crystal	symmetry	case	functional	remark	result
gas-phase reaction Ga(NEt2) → Ga(NHEt) + C2H4	-	-	transition-state theory on CCSD(T)//PBE0-D3(BJ)	not checked against measurements; a lower saddle may have been missed	log10 of the high-pressure rate constant in s⁻¹ (200 °C) -17.1; log10 of the high-pressure rate constant in s⁻¹ (300 °C) -11.7; log10 of the high-pressure rate constant in s⁻¹ (400 °C) -7.9
O-loss channel forming OsO⁻ in DEA to gaseous OsO<sub>2</sub>	-	-	B2GP-PLYP-D3(BJ)//ωB97X-D3(BJ)	not checked against measurements	thermochemical threshold energy at 0 K 4.63 eV
Σ13 (431)[-111] symmetric tilt grain boundary in fluorite CoSi2	-	-	DFT-PBEsol	not checked against measurements; may include another fault beside the boundary; a lower structure may exist	work of separation 3.12 J/m²
Ge	P63/mmc	N on Ge's site at the I3 (T2) stacking fault on (0001), charge +1	r²SCAN (VASP)	not checked against measurements; the charge may not stay on the guest	segregation energy (on the site nearest the fault plane, negative if bound) -0.002 eV; segregation energy (on the lowest site near the fault, negative if bound) -0.006 eV
Si–O bond cleavage in Si(OSiH<sub>3</sub>)<sub>2</sub>(OH)-OH (a cluster model of SiO<sub>2</sub>) by H<sub>3</sub>PO<sub>4</sub> in aqueous solution	-	microsolvated by 3 extra waters, 1 mol/L etchant, associative route	r²SCAN-D4/SMD//B3LYP-D4	this method missed its lab check	Gibbs energy of the reactant complex relative to the separated reactants (25 °C) 7.8 kJ/mol; Gibbs energy of the first transition state relative to the separated reactants (Si-O forms, 25 °C) 46.4 kJ/mol; Gibbs energy of the first intermediate relative to the separated reactants (adduct, 25 °C) 37.1 kJ/mol; Gibbs energy of the second intermediate relative to the separated reactants (adduct, 25 °C) 56.0 kJ/mol; Gibbs energy of the third transition state relative to the separated reactants (Si-O breaks, 25 °C) 60.7 kJ/mol; Gibbs energy of the product complex relative to the separated reactants (25 °C) 11.7 kJ/mol
α-cristobalite SiO<sub>2</sub>(101) with OSiMe3 and OH coverages of 2.4 and 2.4 nm⁻²	-	Ta atom (bonded to 5 Cl, and to O of the surface) of intact adsorbed TaCl5, adsorbate coverage of 0.61 per nm²	HSE06 ΔSCF on r²SCAN+rVV10 geometries	its lab check passed, but had no case like this; one of several forms of this termination; its calibration, in a metal, may not carry over; less sure, as electrons probably drifted into a level that the hole pulls down; less sure for a transition metal in a compound	core-level Ta 4f7/2 binding energy (from the vacuum level of the adsorbate-free surface, calibrated to one measured line) 32.24 eV
amorphous In-Ga-Zn-O (In:Ga:Zn = 2:1:1)	-	O atom (bonded to 1 In, 1 Ga and 1 Zn at 1.82 to 2.06 Å), defect-free quenched configuration #7	HSE06 on r²SCAN geometries	such values missed their lab check; a learned potential made the glass	quadrupole coupling C_Q of ¹⁷O 5.36 MHz
B-doped m-ZrO<sub>2</sub> (P21/c), 12.5 cat% B, with 3.12% compensating O vacancies	-	relaxed lattice parameters and positions (zero stress), one Zr<sub>28</sub>B<sub>4</sub>O<sub>62</sub> SQS, no configurational averaging	r²SCAN+rVV10	-	mean Bader charge of B 2.43 e; mean Bader charge of Zr 2.68 e; mean Bader charge of O -1.37 e
bare Ru(0001)	-	reaction RuO4 → RuO3* + O* at a full inhibitor layer of thiophene (bound by thiophene → C4H4S*; 2.5 per nm²), less one molecule per cell,, 1.57 nm² cell, gas at 10 Pa	transition-state theory on rev-vdW-DF2//r²SCAN+rVV10	not checked against measurements; an unconfirmed saddle; other bonds change too; with estimated vibrations	log10 of the net rate per site in s⁻¹, ignoring competing reactions (150 °C) 4.3; log10 of the net rate per site in s⁻¹, ignoring competing reactions (250 °C) 4.3; log10 of the net rate per site in s⁻¹, ignoring competing reactions (350 °C) 4.2
pristine TiN(100)	-	reaction Ru(tmm)(CO)3 → Ru(tmm)(CO)2* + CO* (Ru(tmm)(CO)3 = tricarbonyl(trimethylenemethane)ruthenium) at a full inhibitor layer of trimethoxy(propyl)silane (bound by Si(nPr)(OMe)3 → SiC5H13O2* + CH3O*; 1.7 per nm²), surface cell area 1.78 nm², p = 10 Pa	transition-state theory on r²SCAN+rVV10	not checked against measurements; its electronic state is in doubt; no saddle was found; the product can fall back, so it assumes a further step that takes 1 s; the products lie above the transition state; with estimated vibrations	log10 of the net rate per site in s⁻¹, ignoring competing reactions (150 °C) -16.0; log10 of the net rate per site in s⁻¹, ignoring competing reactions (250 °C) -15.6; log10 of the net rate per site in s⁻¹, ignoring competing reactions (350 °C) -15.2
the gas-phase reaction Al(CH3CH(CH3)O)(CH3)2 + Si(NH2)4 → Al(CH3CH(CH3)O)(CH3)(NH2) + Si(CH3)(NH2)3	-	second reactant: a molecular model of an amino group; surface modeled: silicon nitride	r²SCAN-D4//ωB97X-D3(BJ)	not checked against measurements; the pair has a much lower bound form, so the molecule may stay on the site instead	reaction enthalpy at 298 K -20.8 kJ/mol
isolated Pt atom on substrate-free 1T-PtSe<sub>2</sub> single layer with a cross-layer Se vacancy pair on nearest-neighbour top and bottom sites	-	-	RPBE on r²SCAN+rVV10 geometries	the same calculation in r2SCAN+rVV10 missed its lab check	binding energy (at its deepest site, against the free atom, positive if bound) 4.64 eV; energy relative to the free atom (at the transition state for passing through) -2.86 eV; energy relative to an adatom on the pristine sheet (at its deepest site) -2.06 eV; energy relative to an adatom on the pristine sheet (at the transition state for passing through) -0.28 eV
cyclo[C(CC)CHCHCHCHCH]_ad + O_ad → cyclo[C(CC)CCHCHCHCH]_ad + OH_ad on the (111) surface of Mo	-	-	rev-vdW-DF2	-	C-H distance in the transition state (breaking bond) 1.42 Å; H-O distance in the transition state (forming bond) 1.21 Å; magnitude of the transition state's imaginary frequency (rigid slab) 1297 cm-1; net Bader charge on the adsorbate in the transition state -2.63 e; zero-point correction to the forward barrier -0.14 eV
polar dissociation of an isolated SiCl<sub>2</sub>(AsH<sub>3</sub>) molecule to SiCl<sub>2</sub>⁻ and AsH<sub>3</sub>⁺ by electron impact	-	-	ωB97M-V//ωB97X-D3(BJ)	not checked against measurements	thermochemical threshold energy at 0 K 8.78 eV
hydroxylated m-ZrO<sub>2</sub>(-111) with 4.5 bridging OH/nm²	-	reaction C6H11* + H2O → C6H12O + H* at a full inhibitor layer of 3-hexyne (bound by hexyne + H* → C6H11*; 3.0 per nm²), surface cell area 1.33 nm², p = 10 Pa	transition-state theory on ωB97M-V//r²SCAN+rVV10	r2SCAN+rVV10 missed its lab check on layers' densities and losses; a higher saddle may lie on the way; with estimated vibrations	log10 of the net rate per site in s⁻¹, ignoring competing reactions (150 °C) -21.0; log10 of the net rate per site in s⁻¹, ignoring competing reactions (250 °C) -15.8; log10 of the net rate per site in s⁻¹, ignoring competing reactions (350 °C) -13.1; log10 of the net rate per site in s⁻¹, ignoring competing reactions (450 °C) -11.2
non-crystalline Al<sub>2</sub>O<sub>3</sub>	-	one He atom, at the bottleneck of one simulation cell, within a ring of 4 Al and 4 O, centered 1.91 Å from the nearest atom of the unperturbed glass, shortest contact He···O 2.05 Å	rev-vdW-DF2 on r²SCAN+rVV10 geometries	not checked against measurements; a learned potential made the glass	barrier to permeation (highest point of the easiest path through the glass, relative to the free gas) 1.61 eV; barrier to diffusion (highest point of the easiest path through the glass, relative to the lowest site) 1.44 eV